When trigonal ordered Ga$_{0.5}$Al$_{0.5}$As$_{0.5}$Sb$_{0.5}$ [P3m1, trigonal] (under biaxial strain of +1.6% in the (0001) plane) is calculated with LDA, the min. optical phonon freq. at Γ (imag. as negative) is 51.22 1/cm. We ran PBE+U on tetragonal Rb$_{3}$CdNi$_{2}$F$_{9}$ [P4/mmm, tetragonal] and found that its net spin moment is 0.00 μ_B/atom. We ran PBE on CdSn3S3Te [Pmm2] and found that its calculated band-gap energy is 0.00 eV. We ran PBE on TiGeSi [F222] (-3% uniaxial strain along [001]) and found that its average volume per atom is 14.9 A^3/atom. When trigonal BeZnS$_{2}$ [P3m1, trigonal] is calculated with PBE (remark: without LO-TO splitting), the maximum zone-center phonon frequency (no LO-TO splitting) is 550 1/cm. When monoclinic PtPdAu$_{2}$ [P2/m, monoclinic] is calculated with PET-MAD-S 1.6 (machine-learned potential) (remark: without LO-TO splitting), the maximum zone-center phonon frequency (no LO-TO splitting) is 184 1/cm. When cubic IrPb [Pm-3m, cubic] is calculated with MS2 (remark: doubtful: it includes the strain energy of another functional's geometry), the relative energy E$_{rel}$ (reference: P6/mmm structure) is 315.2 meV/atom. We ran MACE-MPA-0 (machine-learned potential) on AlNbO4 [P-4m2] and found that its elastic stiffness constant C$_{11}$ is 332.0 GPa, its elastic stiffness constant C$_{12}$ is 256.9 GPa, its elastic stiffness constant C$_{13}$ is 78.19 GPa, its elastic stiffness constant C$_{33}$ is 265.1 GPa and its elastic stiffness constant C$_{44}$ is -423.4 GPa. We ran PBEsol on a freestanding sheet of ordered AsSbS$_{1.5}$TeSe$_{0.5}$ (remark: doubtful) and found that its EA is 4.30 eV. When trigonal ScBAs$_{2}$ [P3m1, trigonal] is calculated with LDA, the DOS at E$_{F}$ is 0.628 states/eV per atom and the mean Fermi speed is 2.579 10⁵ m/s. We ran PBE on rhombohedral MgGeN$_{2}$ [R3m, rhombohedral] and found that its min. optical phonon freq. at Γ (imag. as negative) is 155.2 1/cm. We ran PET-OMAD-S (machine-learned potential) on tetragonal LaScSn [I4/mmm, tetragonal] and found that its min. optical phonon freq. at Γ (imag. as negative) is 56.34 1/cm. When Nb3Fe3Ga2C2 [P-4m2] is calculated with RPBE (remark: doubtful: it includes the strain energy of another functional's geometry), the enthalpy of formation is -0.12 eV per atom. We ran PBEsol on tetragonal ordered Ga$_{0.875}$Al$_{0.125}$P [P-4m2, tetragonal] and found that its average volume per atom is 20.2 A^3/atom. We ran PBEsol on trigonal In$_{3}$GaAl$_{2}$N$_{6}$ [P3m1, trigonal] (-2% [0001] uniaxial strain) and found that its calculated minimum vertical band gap is 0.337 eV. We ran PBE+U on tetragonal Li$_{4}$TiV$_{3}$O$_{10}$ [P-4m2, tetragonal] and found that its largest local magnetic moment (spin contribution) is 1.050 μB. When Ba2TiSnO6 [P4/mmm] is calculated with PBEsol+U, the calculated band-gap energy is 1.64 eV. We ran HSEsol on 2H-CuAlO$_{2}$ and found that its calculated band-gap energy is 3.52 eV. We ran PET-OMat-S (machine-learned potential) on rhombohedral ordered In$_{0.5}$Ga$_{0.5}$P$_{0.5}$Sb$_{0.5}$ [R3m, rhombohedral] (-2.4% [0001] uniaxial strain) and found that its average volume per atom is 28.2 A^3/atom. When CoFe [Cmmm] is calculated with AM05, the D(E) averaged from about 0.2 eV below to about 0.2 eV above E$_{F}$ is 0.876 states/eV per atom, the near-E$_{F}$ spin polarization is -63.51 % and the largest local magnetic moment (spin contribution) is 2.584 μB. As measured, Fe0.5Co0.5 (B2, Pm-3m) has an ordered moment of 3 μB (for Fe, ordered alloy, approximate value, polarised neutron diffraction). When orthorhombic VMn$_{2}$O$_{6}$ [Cmce, orthorhombic] is calculated with PBE+U, the unit cell dimension a is 5.208 Å, the lattice parameter b is 14.70 Å and the lattice parameter c is 4.836 Å. We ran PBEsol on InAlN2 [R-3m] and found that its min. optical phonon freq. at Γ (imag. as negative) is 184.9 1/cm, its orientationally averaged electronic relative permittivity ε$_{r}$,∞ is 7.346, its static refractive index n(0) averaged over directions is 2.710 and its Δn (n$_{e}$ − n$_{o}$) is 0.129. We ran MACE-MPA-0 (machine-learned potential) on tetragonal ordered Sn$_{0.5}$Si$_{0.5}$C [P-4m2, tetragonal] and found that its enthalpy of formation is 0.29 eV per atom. When trigonal W$_{2}$MoO$_{9}$ [P-3m1, trigonal] is calculated with SevenNet-l3i5 (machine-learned potential), the bulk modulus B$_{0}$ is 213 GPa.